{"compound": "InGaZnO4 (IGZO)", "space_group": "P2/m", "system": "Mn-on-Ga substitution, Ga and Zn ordered in rows, charge 0, spin 2, about Cs symmetry, nucleus: In with 6 O at 2.14 to 2.25 Å, 3.63 Å from the atom with the most spin, mean of 2 alike", "method": "r2SCAN on HSE06 geometries", "remark": "the isotropic part lacks core polarization", "indium-115 isotropic HFC constant [MHz]": 13.3, "axial hyperfine parameter b for indium-115 (with A∥ = a + 2b) [MHz]": 0.79}
{"compound": "c-indium(III) oxide", "system": "native O interstitial, charge -1, spin 1/2, about C1 symmetry, nucleus: In with 7 O at 2.15 to 2.33 Å, 2.15 Å from the atom with the most spin", "method": "r2SCAN on HSE06 geometries", "remark": "this charge is never the stable one; the isotropic part lacks core polarization", "indium-115 isotropic HFC constant [MHz]": -155, "axial hyperfine parameter b for indium-115 (with A∥ = a + 2b) [MHz]": -3.20}